| compound | symmetry | case | method | remark | result |
|---|---|---|---|---|---|
| Al<sub>2</sub>Pt | Fm-3m, cubic | nitrogen hopping between interstitial positions | r2SCAN + harmonic transition-state theory | not checked against measurements; a lower, broken-up form of the interstitial isn't counted | log10 of the diffusion coefficient in m²/s at 100 °C -13.6; log10 of the diffusion coefficient in m²/s at 400 °C -10.4; log10 of the diffusion coefficient in m²/s at 800 °C -8.9; Arrhenius activation energy E<sub>a</sub> of diffusion at 400 °C 0.54 eV; log10 of the diffusion pre-exponential factor D<sub>0</sub> (m²/s) at 400 °C -6.3 |
| gas-phase reaction In(SiMe3)3 → In(SiMe3)2 + SiMe3 | - | - | a collision-limit estimate on CCSD(T)//PBE0-D3(BJ) | not checked against measurements | upper limit of log10 k∞ (k∞ in s⁻¹) at 200 °C -8.5; upper limit of log10 k∞ (k∞ in s⁻¹) at 300 °C -3.6; upper limit of log10 k∞ (k∞ in s⁻¹) at 400 °C -0.2 |
| Pca21-phase Hf<sub>0.5</sub>Zr<sub>0.5</sub>O<sub>2</sub> with germanium on 3.12% of its cation sites and charge-uncompensated vacancies on 3.12% of its O sites | - | zero stress, single Zr<sub>16</sub>Hf<sub>15</sub>GeO<sub>62</sub> SQS, single domain, axis 1 ∥ long axis, axis 3 ∥ P (fluorite reference) | r2SCAN+rVV10 | not checked against measurements | elastic stiffness constant C<sub>11</sub> 361 GPa; elastic stiffness constant C<sub>22</sub> 364 GPa; elastic stiffness constant C<sub>33</sub> 352 GPa; elastic stiffness constant C<sub>23</sub> 120 GPa; elastic stiffness constant C<sub>13</sub> 108 GPa; elastic stiffness constant C<sub>12</sub> 141 GPa |
| Pca2_1 Hf<sub>0.5</sub>Zr<sub>0.5</sub>O<sub>2</sub> (100) slab in vacuum (6 cation layers) | - | polar c axis, layer-by-layer Hf/Zr ordering, 3 adsorbed H<sub>2</sub>O per face per 26 Å² surface unit cell | LDA on r2SCAN+rVV10 geometries | the same calculation in r2SCAN+rVV10 missed its lab check | specific surface energy (mean of both faces, relative to the crystal and free H2O at 0 K) -1.06 J m⁻²; adsorption energy per H<sub>2</sub>O relative to the bare film (negative if favorable) -1.529 eV |
| t-phase Hf<sub>0.5</sub>Zr<sub>0.5</sub>O<sub>2</sub> (P42/nmc) with 3.12% Sr (cation-site basis) and 1.56% compensating O vacancies (O-site basis) | - | Zr<sub>16</sub>Hf<sub>15</sub>SrO<sub>63</sub> SQS supercell, one configuration, matched to the polar phase's (111) plane at 0% biaxial strain, own lowest-energy orientation | r2SCAN+rVV10 | not checked against measurements | mean high-frequency relative permittivity 4.88 |
| ClF<sub>3</sub> over hydroxylated h-La<sub>2</sub>O<sub>3</sub>(0001) (hexagonal, 10.0 OH per nm²) | - | adsorbed without dissociation, 0.83/nm² | HSE06-D3//r2SCAN+rVV10 | not checked against measurements; one of several forms of this termination; the surface is metastable, as it has a lower form; at best metastable, as a reacted form is lower in r2SCAN+rVV10 | E<sub>ad</sub> (negative values indicate attraction to the surface) -1.73 eV |
| deposition of solid Ru from gaseous Ru(CH<sub>2</sub>CHCHCH<sub>2</sub>)(CO)<sub>3</sub> and NH<sub>3</sub> by Ru(CH<sub>2</sub>CHCHCH<sub>2</sub>)(CO)<sub>3</sub> + 4 NH<sub>3</sub> → Ru + 4 HCN + 3 CO + 7 H<sub>2</sub>, with all other species gaseous | - | - | r2SCAN+rVV10//rev-vdW-DF2 | this method missed its lab check, putting depositions too far uphill | E<sub>elec</sub>(products) − E<sub>elec</sub>(reactants) 12.02 eV; Gibbs reaction energy at 200 °C, all gases at 1 bar each 4.48 eV; Gibbs reaction energy at 300 °C, all gases at 1 bar each 3.28 eV; Gibbs reaction energy at 400 °C, all gases at 1 bar each 2.06 eV |
| Pca2_1 ZrO<sub>2</sub> (011) slab in vacuum (8 cation layers) | - | polar axis [001], (1×2) surface cell of 76 Å² with 3 × (OH⁻ adsorbed on the P+ surface, H⁺ on the P− surface) | r2SCAN+rVV10 | not checked against measurements; it may have no barrier to the lower form; only metastable | mean metal–OH distance for OH bonded to 2 metal atoms at the negative polar face 2.24 Å; average Bader charge of OH coordinated to 2 cations on the negatively polarized surface -0.71 e |
| the reaction NiCl2* + SiCl3* → NiCl* + SiCl4* on Ni-terminated δ-Ni2Si(100) (axes b < a < c) | - | - | rev-vdW-DF2 | this method puts whole depositions too far uphill | reaction energy E<sub>rxn</sub>, non-interacting separate adsorbates 0.97 eV |
| Sn + Sn system (two neutral atoms in free space) | - | lowest electronic state found, relative to the separated-atom limit | scalar-relativistic r2SCAN | not checked against measurements | interaction energy at a separation of 0.35 Å 9284.5 eV; interaction energy at a separation of 0.4 Å 6461.6 eV; interaction energy at a separation of 0.45 Å 4698.7 eV; interaction energy at a separation of 0.5 Å 3497.0 eV; interaction energy at a separation of 0.6 Å 1988.2 eV; interaction energy at a separation of 0.7 Å 1153.8 eV |
| gaseous Hf(NCO)4 | - | name: tetrakis(isocyanato)hafnium | ωB97M-V without VV10//ωB97X-D3(BJ) | not checked against measurements | mean static electronic polarizability volume α′ 19.9 Å3 |
| the gas-phase reaction TiCpCl3 → TiCpCl2 + Cl | - | - | a collision-limit estimate on CCSD(T)//PBE0-D3(BJ) with Lindemann falloff | not checked against measurements | upper bound on the rate constant as log10(k/s⁻¹), 300 °C, 100 Pa N<sub>2</sub> -15.4 |